We ran r2SCAN+rVV10 on Sb_{Sn} (site 2 of 4) in PtSn4S8Se2 in P3m1, no. 156 (8.33% Sb doping) (remark: doubtful) and found that its net spin moment of the cell is 0.005 μB and its largest spin moment on one atom is 0.001 μB. When C substituting for P (site 1 of 2) in MgSb2P2O10 in P1 (1 in 6) is calculated with r2SCAN+D3(BJ)-ATM, the net spin moment of the cell is 1 μB and the largest spin moment on one atom is 0.169 μB. We ran r²SCAN on Sm_{La} (site 2 of 4) in LaP2 (lanthanum diphosphide) in Cc, no. 9 (1 out of 8) and found that its net spin moment of the cell is 5 μB and its largest spin moment on one atom is 5.360 μB. When W_{Sc} in CoSc in Pm-3m, no. 221 (1 out of 16) is calculated with r2SCAN+rVV10 (remark: doubtful: the moment doesn't fit the electron count, so bands are partly filled on this k-mesh), the net spin moment of the cell is 4.782 μB and the largest spin moment on one atom is 1.073 μB. We ran LDA on Ru substituting for Hf in 1T-HfSe2 in P-3m1 (25% Ru) (remark: doubtful) and found that its net spin moment of the cell is 0.499 μB and its largest spin moment on one atom is 0.305 μB. When Pd substituting for Si in chalcopyrite MgSiP2 in I-42d (1 in 16) is calculated with ωB97X, the net spin moment of the cell is 2 μB and the largest spin moment on one atom is 0.469 μB. We ran LDA on Na_{Bi} (site 2 of 2) in Bi2SrO4 in C2/m, no. 12 (1 out of 8) (remark: doubtful: the moment doesn't fit the electron count, so bands are partly filled on this k-mesh) and found that its net spin moment of the cell is 1.333 μB and its largest spin moment on one atom is 0.793 μB. When v_{Tl}^{0} in TlAgNa2F6 in R3, no. 146 (supercell of 40 atoms) is calculated with SOGGA, the net spin moment of the cell is 2.934 μB and the largest spin moment on one atom is 0.532 μB. We ran OFR2 on Cu_{Zn} (site 3 of 3) in Zn5S2Se3 in Cm, no. 8 (1 out of 15) (remark: doubtful) and found that its net spin moment of the cell is 0.427 μB and its largest spin moment on one atom is 0.133 μB. When Sc_{V} in MgV2O6 (magnesium metavanadate) in C2/m, no. 12 (1 out of 6) is calculated with GGA-PBEsol (remark: doubtful: the run may have ended in a false, metastable or unconverged electronic or spin state), the net spin moment of the cell is 2 μB and the largest spin moment on one atom is 0.924 μB. We ran optB88-vdW on v_{Sr}^{0} in CuCoSr2P2 in P-6m2, no. 187 (supercell of 24 atoms) (remark: doubtful) and found that its net spin moment of the cell is 5.572 μB. When S_{Cl} in TiInTl2Cl6 in R-3, no. 148 (1 out of 18) is calculated with r²SCAN, the net spin moment of the cell is 2 μB and the largest spin moment on one atom is 0.863 μB.